Calculated properties

r2SCAN predicts that CrMo2S4 (space group C2/c, No. 15) has a plasma frequency of 1.12 eV, a rms Fermi velocity of 2.11 ×10⁵ m/s, a resistivity times mean free path of 88.2 ×10⁻¹⁶ Ω m², a lowest plasma frequency of 0.95 eV, a highest plasma frequency of 1.22 eV and a resistivity times mean free path along best axis of 75.2 ×10⁻¹⁶ Ω m². r2SCAN gives Y3Ir2Ge4 (space group C2/m, No. 12) a plasma frequency of 2.72 eV, a rms Fermi velocity of 4.78 ×10⁵ m/s, a resistivity times mean free path of 32.7 ×10⁻¹⁶ Ω m², a lowest plasma frequency of 2.04 eV, a highest plasma frequency of 3.18 eV and a resistivity times mean free path along best axis of 24.2 ×10⁻¹⁶ Ω m². r2SCAN predicts that Ta6VW5 (space group Immm) has a plasma frequency of 5.14 eV, a rms Fermi velocity of 4.98 ×10⁵ m/s, a resistivity times mean free path of 10.1 ×10⁻¹⁶ Ω m², a lowest plasma frequency of 4.98 eV, a highest plasma frequency of 5.22 eV and a resistivity times mean free path along best axis of 9.82 ×10⁻¹⁶ Ω m². r2SCAN predicts that Mg4HfAu5 (space group P4/mmm) has a plasma frequency of 6.69 eV, a rms Fermi velocity of 9.62 ×10⁵ m/s, a resistivity times mean free path of 11.0 ×10⁻¹⁶ Ω m², a lowest plasma frequency of 5.96 eV, a highest plasma frequency of 7.03 eV and a resistivity times mean free path along best axis of 9.72 ×10⁻¹⁶ Ω m². r2SCAN predicts that Ba9Ge3N2 (space group P-3m1, No. 164) has a plasma frequency of 0.85 eV, a rms Fermi velocity of 2.49 ×10⁵ m/s and a resistivity times mean free path of 214 ×10⁻¹⁶ Ω m². r2SCAN+rVV10 predicts that K2CdSb2 (space group C2/m) has a plasma frequency of 0.48 eV, a rms Fermi velocity of 2.66 ×10⁵ m/s, a resistivity times mean free path of 600 ×10⁻¹⁶ Ω m², a lowest plasma frequency of 0.25 eV, a highest plasma frequency of 0.65 eV and a resistivity times mean free path along best axis of 336 ×10⁻¹⁶ Ω m². r2SCAN+rVV10 gives Yb4Bi3 (space group I-43d, No. 220) a plasma frequency of 1.04 eV, a rms Fermi velocity of 0.73 ×10⁵ m/s, a resistivity times mean free path of 63.5 ×10⁻¹⁶ Ω m² and a spin polarisation of current of 33 %. r2SCAN gives CaRhAs (space group I4/mmm, No. 139) a plasma frequency of 3.33 eV, a rms Fermi velocity of 3.91 ×10⁵ m/s, a resistivity times mean free path of 18.4 ×10⁻¹⁶ Ω m², a lowest plasma frequency of 1.79 eV, a highest plasma frequency of 3.87 eV and a resistivity times mean free path along best axis of 13.8 ×10⁻¹⁶ Ω m². r2SCAN predicts that Rb3Na2HgF9 (space group P-3m1, No. 164) has a plasma frequency of 0.43 eV, a rms Fermi velocity of 0.47 ×10⁵ m/s, a resistivity times mean free path of 140 ×10⁻¹⁶ Ω m², a lowest plasma frequency of 0.32 eV, a highest plasma frequency of 0.48 eV and a resistivity times mean free path along best axis of 118 ×10⁻¹⁶ Ω m². r2SCAN predicts that TiNb12Al3 (space group Pmmm) has a plasma frequency of 2.97 eV, a rms Fermi velocity of 2.23 ×10⁵ m/s, a resistivity times mean free path of 13.7 ×10⁻¹⁶ Ω m², a lowest plasma frequency of 2.94 eV, a highest plasma frequency of 2.98 eV and a resistivity times mean free path along best axis of 13.7 ×10⁻¹⁶ Ω m². r2SCAN predicts that Zr2Ni5Rh (space group Pbam, No. 55) has a plasma frequency of 3.32 eV, a rms Fermi velocity of 3.22 ×10⁵ m/s, a resistivity times mean free path of 19.7 ×10⁻¹⁶ Ω m², a lowest plasma frequency of 3.18 eV, a highest plasma frequency of 3.52 eV and a resistivity times mean free path along best axis of 17.4 ×10⁻¹⁶ Ω m². r2SCAN predicts that NbFeB (space group Pnma) has a plasma frequency of 2.18 eV, a rms Fermi velocity of 2.75 ×10⁵ m/s, a resistivity times mean free path of 31.4 ×10⁻¹⁶ Ω m², a lowest plasma frequency of 2.00 eV, a highest plasma frequency of 2.39 eV and a resistivity times mean free path along best axis of 27.5 ×10⁻¹⁶ Ω m².